{"compound": "S3 Si1 Sn1", "space_group": "P2_1/c", "method": "DFT (PBE)", "calculated energy gap [eV]": 1.93}
{"compound": "YTi6Cl16", "space_group": "P-3m1", "system": "double counting: following, kelvin: 600", "method": "PBEsol+DMFT at 600 K, paramagnetic", "paramagnetic DMFT band gap [eV]": 0.0, "DMFT mass enhancement 1/Z": 1.9, "Sommerfeld coefficient γ per formula unit from DMFT [mJ/(mol K²)]": 108.2, "largest PM-state long-lived site magnetic moment along one axis calculated with DMFT [Bohr magnetons]": 0.6, "largest DMFT instantaneous on-site magnetic moment (z component) [Bohr magnetons]": 1.57}
{"compound": "Mn2 O5 P1", "space_group": "C2/c", "method": "r2SCAN+U", "remark": "the magnetic order is undecided", "largest site-resolved magnetic moment [Bohr magnetons]": 4.16, "magnetisation μ_0M [T]": 0.00, "lowest energy among non-FM spin configurations, referenced to FM [meV per magnetic atom]": -18.7}
{"compound": "Cr6 Ge6 Sc1", "space_group": "Amm2", "method": "DFT (r2SCAN)", "enthalpy of formation [eV atom⁻¹]": -0.17}
{"compound": "cobalt monoxide (CoO)", "space_group": "P4_2/mnm", "method": "a test of r2SCAN+U's magnetic order (no splitting calculated)", "average altermagnetic splitting ⟨ΔE⟩ from HSE06 [eV]": 0.000}
{"compound": "Cl4 Gd1 Na1", "space_group": "P-1", "method": "DFT (r2SCAN)", "volume [Å³/atom]": 25.7}
{"compound": "Ge2 Hf3", "space_group": "P4/mbm", "method": "DFT (r2SCAN)", "volume [Å³/atom]": 18.8}
{"compound": "Cl6 Na2 W1", "space_group": "P-31c", "method": "r2SCAN+rVV10", "density ρ [g/cm^3]": 3.34, "E_compound − E_competing phases [meV atom⁻¹]": 31, "atomisation energy per atom [eV atom⁻¹]": 3.60}